Calculations on Cs2Sc2ZrTe6 [C2/m, monoclinic] with r2SCAN+rVV10 yield a volume of 37.4 Å³/atom.